compound	space group	system	method	remark	net spin moment of the cell [μB]	largest spin moment on one atom [μB]
L21 Co₂FeAl	-	substitutional Pt on the Co site, 1 out of 16	DFT-LDA	-	39.55	2.635
SrSc₂Te₄	#11	substitutional Cl on the Te site (next to 3 Sc), 1 out of 16	HSE06 hybrid DFT	doubtful	0.000	0.000
Fr₄TeO₅	#79	substitutional vanadium on the Te site, 1 out of 4	DFT (PBEsol)	doubtful: the cell isn't fully relaxed	1	0.243
Ba₃Mg₂Cu₂Sb₄	#164	neutral Ba monovacancy (9-fold site), simulation box of 44 atoms	PBEsol+U	doubtful	0.443	0.017